We ran MGGAC on ordered Ba₁.₅Sr₀.₅SnO₄ in Cm, #8 (remark: doubtful) and found that its direction-averaged hole mass m_h (harmonic mean) is 1.870 m0.

When Cu2ZnSiSe4 in P1 is calculated with r²SCAN, the direction-averaged hole mass m_h (harmonic mean) is 0.356 m0.

When a sheet of CaBi2O4 in R-3m (2 layers) is calculated with LDA, the direction-averaged hole mass m_h (harmonic mean) is 1.229 m0.

When a 2D sheet of InGa₂TeSe₂ in Cm, #8 (1-layer) is calculated with r2SCAN+D3(BJ)-ATM, the direction-averaged hole mass m_h (harmonic mean) is 0.254 m0.

When a 2D sheet of Hf₄PtS₁₀ in C2/m, #12 (1-layer) is calculated with rVV10, the direction-averaged hole mass m_h (harmonic mean) is 0.434 m0.

We ran r2SCAN+D4 on Ba₂Ca₇Se₃Te₆ in Cm, #8 and found that its direction-averaged hole mass m_h (harmonic mean) is 0.415 m0.

We ran AM05 on PbSbO₂I in Cmcm, #63 (remark: doubtful) and found that its direction-averaged hole mass m_h (harmonic mean) is 0.911 m0.

We ran GGA-PBEsol on ordered Cs₀.₅K₀.₅S in P6̄2m, #189 (remark: doubtful) and found that its direction-averaged hole mass m_h (harmonic mean) is 2.457 m0.

We ran SCAN on CsRhSe2 in R3m and found that its direction-averaged hole mass m_h (harmonic mean) is 1.218 m0.

When a 2D sheet of TiSn₄S₉Se in Cm, #8 (1-layer) is calculated with rVV10 (remark: doubtful: the gap is so narrow that the bands may be inverted), the direction-averaged hole mass m_h (harmonic mean) is 0.298 m0.

We ran r²SCAN on ordered Mg₀.₅Zn₀.₅WO₄ in P2, #3 (remark: doubtful) and found that its direction-averaged hole mass m_h (harmonic mean) is 2.291 m0.

We ran SOGGA11 on ordered PbSnTe₀.₅Se₁.₅ in Cm, #8 and found that its direction-averaged hole mass m_h (harmonic mean) is 0.232 m0.

We ran r2SCAN+rVV10 on a sheet of MgPbBr4 in P2/m (2 layers) and found that its direction-averaged hole mass m_h (harmonic mean) is 0.816 m0.

When ordered GeSe₀.₅Te₀.₅ in R3m, #160 is calculated with r²SCAN, the direction-averaged hole mass m_h (harmonic mean) is 0.251 m0.

We ran GGA-PBEsol on ordered Cd₀.₂Zn₀.₈S₀.₄Te₀.₆ in Cm, #8 (remark: doubtful) and found that its direction-averaged hole mass m_h (harmonic mean) is 0.207 m0.

We ran TASK on ordered MgCu₂Si₀.₅Ge₀.₅S₃Se in Cm, #8 and found that its direction-averaged hole mass m_h (harmonic mean) is 0.772 m0.

When RbAlS₂ in Ama2, #40 is calculated with HSE12+SOC (remark: doubtful), the direction-averaged hole mass m_h (harmonic mean) is 2.323 m0.

When SrSn₂Te₃ in Pmc2₁, #26 is calculated with GGA-PBEsol, the direction-averaged hole mass m_h (harmonic mean) is 0.357 m0, the isotropic shear modulus μ (Hill approximation) is 18.16 GPa, the Young's modulus (Voigt–Reuss–Hill average) is 46.24 GPa, the Voigt-Reuss-Hill Poisson ratio ν_VRH is 0.273 and the polycrystalline longitudinal sound velocity is 3.105 km s⁻¹.

We ran optB88-vdW on a sheet of Hf2S3Se in Pm (3 layers) and found that its direction-averaged hole mass m_h (harmonic mean) is 0.234 m0.

We ran HSE12s on NaAgTa₂N₄ in I4̄, #82 and found that its direction-averaged hole mass m_h (harmonic mean) is 1.077 m0 and its mixing energy relative to NaTaN₂ and AgTaN₂ in the I4̄2d structure is -1.322 meV per atom.

We ran r2SCAN+rVV10 on a 2D sheet of YGaI₄ in C2/m, #12 (number of layers: 3) and found that its direction-averaged hole mass m_h (harmonic mean) is 0.491 m0.

When CaS2C2O6F6 in R-3 is calculated with rVV10 (remark: doubtful), the direction-averaged hole mass m_h (harmonic mean) is 5.271 m0.

When Cu2Al2STe3 in C2 is calculated with GGA-PBEsol, the direction-averaged hole mass m_h (harmonic mean) is 0.286 m0, the isotropic shear modulus μ (Hill approximation) is 27.32 GPa, the Young's modulus (Voigt–Reuss–Hill average) is 71.78 GPa, the Voigt-Reuss-Hill Poisson ratio ν_VRH is 0.314, the polycrystalline longitudinal sound velocity is 4.457 km s⁻¹ and the polycrystalline shear wave velocity is 2.321 km s⁻¹.

We ran GGA-PBEsol on Rb₂PbSn₂Se₄ in C2/m, #12 (remark: doubtful) and found that its direction-averaged hole mass m_h (harmonic mean) is 0.310 m0.

We ran PBEsol+D3(BJ) on ordered CuAlSeTe₀.₅S₀.₅ in P1, #1 and found that its direction-averaged hole mass m_h (harmonic mean) is 0.375 m0.

When a 2D sheet of AsSeCl in C2/m, #12 (number of layers: 3) is calculated with EV93, the direction-averaged hole mass m_h (harmonic mean) is 0.788 m0.

When YLuZn2P2O2 in P2/m is calculated with r²SCAN, the direction-averaged hole mass m_h (harmonic mean) is 0.363 m0 and the mixing energy relative to LuZnPO and YZnPO in the R3̄m structure is 0.629 meV per atom.

We ran r²SCAN on ZrGeO₄ (zirconium germanate) in P4/nbm, #125 (remark: doubtful) and found that its direction-averaged hole mass m_h (harmonic mean) is 2.147 m0.

We ran rSCAN on CuAgAl₂S₂Te₂ in P1, #1 and found that its direction-averaged hole mass m_h (harmonic mean) is 0.458 m0.

When Mg₃Lu₂ScN₃O₃ in C2/m, #12 is calculated with HISS, the direction-averaged hole mass m_h (harmonic mean) is 0.350 m0, the isotropic shear modulus μ (Hill approximation) is 142.8 GPa, the Young's modulus (Voigt–Reuss–Hill average) is 340.4 GPa, the highest Γ-point phonon frequency of the simulation cell is 670.2 1/cm, the mixing energy relative to MgScNO and MgLuNO in the P4/mmm structure is 9.940 meV per atom and the Voigt-Reuss-Hill Poisson ratio ν_VRH is 0.192.

When Bi3Sb3S2Te7 in P1 is calculated with rVV10, the direction-averaged hole mass m_h (harmonic mean) is 0.216 m0.

We ran r²SCAN on SrBi₂HfSO₅ in P1, #1 (remark: doubtful) and found that its direction-averaged hole mass m_h (harmonic mean) is 0.917 m0.